Computed values

With rev-vdW-DF2, we obtain for the band of the symmetric Mo-Cl stretch of Cl bonded to Mo (one mode per cell) at the reacting site before the step O-MoCl4* + N2H4 → O-MoCl3(NHNH2)* + HCl (earlier: MoCl5 binds at O-H and loses Cl as HCl) on α-cristobalite SiO2(101) with a single-silanol density of 4.9 nm⁻² (1.6 nm² cell) (remark: not checked against measurements) an infrared intensity per cell for polarization perpendicular to the surface of 14 km/mol.